DFT results

Calculations on CaInGeH (P3m1) with r²SCAN yield an average electron effective mass of 0.28 m₀. With r²SCANh, we obtain for orthorhombic ordered In0.2Al0.8P (#44) (+6.75% shear strain between [100] and [001]) a computed Eg (direct) of 2.211 eV. Calculations on tetragonal ErLuO8V2 (#82) with r²SCAN yield a formation energy of -3.26 eV atom⁻¹. Calculations on trigonal Pb3S4Se2Sn3 (#156) with r²SCAN (remark: doubtful: the gap is so narrow that the bands may be inverted) yield a directional harmonic mean hole mass ⟨1/mh*⟩⁻¹ of 0.172 m₀. With AM05, we obtain for tetragonal ordered Ta2.5Nb0.5C2 (#83) a formation energy of -0.22 eV atom⁻¹. Calculations on hexagonal PRuZr with HSE yield a computed Eg of 0.00 eV. In experiments on it, the band gap is 0 eV (hexagonal ZrRuSi type (ordered Fe2P), a metal, no gap). Calculations on monoclinic S6SnZr2 (#12) with HSE06+D3(BJ) yield a computed Eg of 1.22 eV. Calculations on rhombohedral Cd4S6SeZn3 (#160) (+1% biaxial strain in the (0001) plane) with r²SCAN (remark: without LO-TO splitting) yield a highest phonon wavenumber at q = 0 (without LO–TO splitting) of 331 cm^-1.